Compound; Space group; System; Theory; Remark; Result; experiment
CoNdGe2; Cmcm; -; PBEsol+SOC; -; "D(E) averaged from about 0.2 eV below to about 0.2 eV above E_F 1.894 states/eV per atom; largest single-site spin moment (m_max) 2.951 μ_B; max. abs. orbital moment on a single atom 2.211 μ_B"; -
SnGa5Ti4; P4/m; -; DFT-PBEsol; -; "D(E) averaged from about 0.2 eV below to about 0.2 eV above E_F 0.473 states/eV per atom; G_Hill 72.63 GPa; Hill-averaged Young's modulus 180.2 GPa; elastic constant C11 200.0 GPa; elastic constant C12 60.27 GPa; elastic constant C13 83.06 GPa"; -
Ti6CSb2; Fm-3m; (1 0 1)-oriented surface, 14.3 Å thick layer; DFT-r2SCAN; doubtful; D(E) averaged from about 0.2 eV below to about 0.2 eV above E_F 0.951 states/eV per atom; -
CoNbGe; Pnma; (0 1 0)-oriented surface, 7.4 Å thick layer; r2SCAN+rVV10; -; D(E) averaged from about 0.2 eV below to about 0.2 eV above E_F 0.954 states/eV per atom; -
In4Sr3Ge2; C2/m; (1 1 0)-oriented surface, 12.9 Å thick layer; DFT-r2SCAN; -; D(E) averaged from about 0.2 eV below to about 0.2 eV above E_F 0.226 states/eV per atom; -
FeZr2Si2; P4/mbm; (1 0 0)-oriented surface, 9.2 Å thick layer; r2SCAN+rVV10; -; D(E) averaged from about 0.2 eV below to about 0.2 eV above E_F 0.647 states/eV per atom; -
LaSrO4; Cm; (0 1 0)-oriented surface, 8.1 Å thick layer; TASK; -; D(E) averaged from about 0.2 eV below to about 0.2 eV above E_F 1.190 states/eV per atom; -
Mg2BaSi2; I4/mmm; (1 0 0)-oriented surface, 9.2 Å thick layer; MVS; -; D(E) averaged from about 0.2 eV below to about 0.2 eV above E_F 0.276 states/eV per atom; -
Cu2Nb; P6/mmm; (10-11)-oriented surface, 10.5 Å thick layer; DFT-PBEsol; -; D(E) averaged from about 0.2 eV below to about 0.2 eV above E_F 0.483 states/eV per atom; -
Ga2AgPt2; P4/mbm; -; TASK; -; D(E) averaged from about 0.2 eV below to about 0.2 eV above E_F 0.196 states/eV per atom; -
Cu7Ag3; P4mm; (1 1 0)-oriented surface, 7.7 Å thick layer; r2SCAN+SOC; doubtful; D(E) averaged from about 0.2 eV below to about 0.2 eV above E_F 0.328 states/eV per atom; -
GaCo3; -; thin film exposing the (100) face, thickness ~7 Å, Sn replacing the outermost Ga atoms; WC; -; "D(E) averaged from about 0.2 eV below to about 0.2 eV above E_F 1.436 states/eV per atom; spin polarisation near the Fermi level -67.25 %; largest single-site spin moment (m_max) 1.709 μ_B"; -
Cr2B; I4/mcm; (1 0 1)-oriented surface, 6.5 Å thick layer; DFT-r2SCAN; -; D(E) averaged from about 0.2 eV below to about 0.2 eV above E_F 0.863 states/eV per atom; -
RuZr3O; -; thin film exposing the (110) face, approximately 9 Å thick, indexed in the ordered unit cell, with Hf on the outermost Zr sites; DFT (LDA); -; D(E) averaged from about 0.2 eV below to about 0.2 eV above E_F 0.795 states/eV per atom; -
ZrHf4C5; I4/m; (1 1 0)-oriented surface, 20.7 Å thick layer; DFT-r2SCAN; -; D(E) averaged from about 0.2 eV below to about 0.2 eV above E_F 0.111 states/eV per atom; -
AlNiTh; P-62m; -; DFT-HSE06; -; D(E) averaged from about 0.2 eV below to about 0.2 eV above E_F 0.325 states/eV per atom; -
Ti2W; P21/m; -; TM; -; D(E) averaged from about 0.2 eV below to about 0.2 eV above E_F 1.385 states/eV per atom; -
Sn6MgBa2; P-3m1; (11-20)-oriented surface, 6.9 Å thick layer; r2SCAN+D3(BJ)-ATM; -; D(E) averaged from about 0.2 eV below to about 0.2 eV above E_F 0.519 states/eV per atom; -
CaIrNiP2; I-4m2; (100) surface, 3.9 Å film; DFT-HSE06; -; D(E) averaged from about 0.2 eV below to about 0.2 eV above E_F 0.497 states/eV per atom; -
WNb; P4/nmm; (1 1 0)-oriented surface, 11.2 Å thick layer; DFT (LDA); -; D(E) averaged from about 0.2 eV below to about 0.2 eV above E_F 1.300 states/eV per atom; -
PdNb2Si2; P4/mbm; (1 0 0)-oriented surface, 15.9 Å thick layer; DFT-PBEsol; -; D(E) averaged from about 0.2 eV below to about 0.2 eV above E_F 0.727 states/eV per atom; -
TiIr2Ga; I4/mmm; -; DFT-HSE06; -; "D(E) averaged from about 0.2 eV below to about 0.2 eV above E_F 0.196 states/eV per atom; mean Fermi velocity ⟨v_F⟩ 9.181 10⁵ m/s"; -
Ga3ZnHf3; C2/m; (1 0 0)-oriented surface, 9.5 Å thick layer; DFT-r2SCAN; -; D(E) averaged from about 0.2 eV below to about 0.2 eV above E_F 0.550 states/eV per atom; -
InPd4Y5; P4/mmm; (1 1 0)-oriented surface, 9.9 Å thick layer; HSE12s; doubtful; D(E) averaged from about 0.2 eV below to about 0.2 eV above E_F 0.613 states/eV per atom; -
Nb2Ta2Hf; -; thin film exposing the (0001) face, approximately 10 Å thick, indexed in the ordered unit cell, with Mo on the outermost Ta sites; DFT-PBEsol; -; D(E) averaged from about 0.2 eV below to about 0.2 eV above E_F 1.175 states/eV per atom; -
AlPtHf; P-62m; (10-10)-oriented surface, 6.1 Å thick layer; DFT-PBEsol; -; D(E) averaged from about 0.2 eV below to about 0.2 eV above E_F 0.987 states/eV per atom; -
AgInBi; F-43m; (110) surface, 7.2 Å film; DFT-r2SCAN; doubtful; D(E) averaged from about 0.2 eV below to about 0.2 eV above E_F 0.495 states/eV per atom; -
Ti6CBi2; I4/mmm; (1 0 1)-oriented surface, 9.7 Å thick layer; DFT-HSE06; -; D(E) averaged from about 0.2 eV below to about 0.2 eV above E_F 0.802 states/eV per atom; -
Sn2HgBi2; P-1; (001) surface, 11.5 Å film; DFT-PBEsol; -; D(E) averaged from about 0.2 eV below to about 0.2 eV above E_F 0.574 states/eV per atom; -
Ru4VSc3; P4/mmm; (1 1 0)-oriented surface, 4.4 Å thick layer; r2SCAN+SOC; -; D(E) averaged from about 0.2 eV below to about 0.2 eV above E_F 0.678 states/eV per atom; -
PtCr; P4/mmm; -; DFT-r2SCAN; not the ground state; "D(E) averaged from about 0.2 eV below to about 0.2 eV above E_F 1.001 states/eV per atom; mean Fermi velocity ⟨v_F⟩ 4.301 10⁵ m/s; spin polarisation near the Fermi level 53.38 %; largest single-site spin moment (m_max) 2.515 μ_B"; PtCr (CuAuI type, P4/mmm): ordered moment 2.24 μB (for Cr, 300 K, atomically ordered)
SnAuSb2; Cmmm; (1 0 0)-oriented surface, 5.9 Å thick layer; DFT-PBEsol; doubtful; D(E) averaged from about 0.2 eV below to about 0.2 eV above E_F 0.487 states/eV per atom; -